Sc2Pt2Ga, (100) film, about 8 Å thick (on the ordered crystal's own axes) | optB88-vdW | WF: 4.47 eV
InPbClI2 (Cmcm), sheet, 1 layer | hybrid DFT (HSE06) | electron affinity χ: 3.08 eV
BaTiAs2O8 (C2/m), germanium dopant on an arsenic site (GeAs), substituted fraction x = 1/8 | DFT (PBEsol) | total magnetization of the cell: 0.988 μ_B | largest local magnetic moment (spin contribution): 0.308 μ_B
SnGe2Se6 (C2/c) | hybrid DFT (HSE06) | computed energy gap: 2.15 eV
Ni4Ag3In3 (P-3m1), neutral missing nickel atom (VNi) (site 2 of 2), 30-atom host supercell | DFT (PBEsol) | DOS within ~0.4 eV of E_F: 0.573 states/eV per atom
Ti3Ga (100) surface (Pmmn), 6.9 Å thick film | WC (remark: doubtful: it includes the strain energy of another functional's geometry) | surface energy σ: 2.16 J/m2
Co4Pd3Mn2 (C2/m) | DFT (PBEsol) | a-axis length: 11.22 angstrom | b-axis length: 3.614 angstrom | c-axis length: 5.892 angstrom | crystallographic density D_x: 9.763 g/cm^3 | ⟨d_NN⟩: 2.499 angstrom | conventional unit cell angle β: 108.8 deg
Sr2ZnPBi (100) surface (Cmc2_1), 8.8 Å thick film | SevenNet-l3i5 (machine-learned potential) | surface energy σ: 0.48 J/m2
MnFe2Ge (F-43m) | DFT-LDA | DOS within ~0.2 eV of E_F: 1.187 states/eV per atom | mean Fermi speed: 1.692 10⁵ m/s | spin polarisation near the Fermi level: 34.14 % | largest local magnetic moment (spin contribution): 2.159 μ_B
GaAlP2 (C2), neutral P-on-Ga antisite (site 1 of 4), 32-atom cell, from the pure elements | PET-OMat-S (machine-learned potential) | energy of formation: 2.42 eV
PtPS (P2_13), chlorine dopant on a sulfur site (ClS), substituted fraction x = 1/16 | DFT (PBEsol) | substitution energy: 1.05 eV
BaZn2AlGe (I4mm), (100) surface, 6.7 Å film | DFT (r2SCAN) | WF: 3.47 eV
Ge9C (Imm2) | PET-MAD-S 1.6 (machine-learned potential) | shear modulus (VRH average): 49.39 GPa | isotropic Young's modulus in the Voigt–Reuss–Hill (VRH) scheme: 121.4 GPa | Poisson's ratio (Hill): 0.230 | Vickers hardness (empirical model): 7.457 GPa | aggregate compressional wave velocity V_P: 5.083 km/s | aggregate shear-wave velocity V_S: 3.012 km/s
Ni8Au (I4/mmm) | EAM (force field) | K_0: 170 GPa
RbCl2F (Cm) | GAM | electron band mass: 1.11 m_e
TaSn2 (010) surface (Fddd), 4.9 Å thick film | DFT-LDA (remark: doubtful: it includes the strain energy of another functional's geometry) | surface energy σ: 1.44 J/m2
Sc4HfRu (110) surface (P4/mmm), 9.0 Å thick film | DFT (PBEsol) | surface energy σ: 1.49 J/m2
Rb2UO4 (I4/mmm), (100) surface, 4.3 Å film | hybrid DFT (HSE06) | ⟨d_NN⟩: 2.250 angstrom | height difference between the highest and lowest nuclei in the film: 2.376 angstrom | closest atom–atom distance: 1.890 angstrom
FePt2Zn (P4/mmm) | rVV10+SOC | magnetization M: 0.83 μ_B/atom
Mo2Ir3Rh3 (P-6m2), neutral missing molybdenum atom (VMo) (site 2 of 2), 24-atom host supercell | HISS | DOS within ~0.4 eV of E_F: 0.440 states/eV per atom
Au2AgZn (P4/mmm), neutral gold antisite on the zinc site (AuZn), 32-atom host supercell | DFT (PBEsol) | DOS within ~0.4 eV of E_F: 0.270 states/eV per atom
TaW4S8Se2 (Cm), sheet, 1 ML | SevenNet-0 (machine-learned potential) (remark: doubtful: it includes the strain energy of another functional's geometry) | ΔH_f: -0.86 eV/atom
Mo3Rh5 (Amm2), neutral missing rhodium atom (VRh) (site 3 of 3), 32-atom host supercell | DFT (PBEsol) | DOS within ~0.4 eV of E_F: 0.839 states/eV per atom
Cs2SeCl6 (Fm-3m), (110) surface, 3.6 Å film | optB88-vdW | electron affinity χ: 3.43 eV
Y2ScGa6 (P-31m), neutral missing scandium atom (VSc), 54-atom supercell, referenced to the pure elements | PET-OMat-S (machine-learned potential) | energy of formation: 2.63 eV
V6AlGe (Pm-3), arsenic dopant on a germanium site (As_Ge), substituted fraction x = 1/4 | DFT (PBEsol) | DOS within ~0.4 eV of E_F: 1.336 states/eV per atom | spin polarisation near the Fermi level: -3.27 % | total magnetization of the cell: 2.528 μ_B | largest local magnetic moment (spin contribution): 0.084 μ_B
WPd7 (I4/mmm), gold dopant on a palladium site (AuPd) (next to 8 Pd and 4 W), substituted fraction x = 1/28 | DFT (PBEsol) (remark: doubtful: it relaxed to a cell whose proportions differ from the given one's by over 8%) | substitution energy: 0.69 eV
Y5PtS4 (I4/mmm) | HSEsol | DOS within ~0.2 eV of E_F: 0.402 states/eV per atom
Y2Sc4InN7 (R-3m), neutral missing yttrium atom (VY), 42-atom supercell, referenced to the pure elements | DFT (PBEsol) | energy of formation: 8.34 eV
SrCu3Ge2 (110) surface (C2/m), 11.6 Å thick film | DFT (r2SCAN) | WF: 3.40 eV
Pt2Pd4B (Fddd), neutral missing palladium atom (VPd), 28-atom host supercell | DFT (PBEsol) | DOS within ~0.4 eV of E_F: 0.964 states/eV per atom
Sc2TiMnSi2 (P-4m2) | DFT (r2SCAN) (remark: doubtful) | DOS within ~0.2 eV of E_F: 0.565 states/eV per atom | spin polarisation near the Fermi level: -21.39 % | largest local magnetic moment (spin contribution): 3.181 μ_B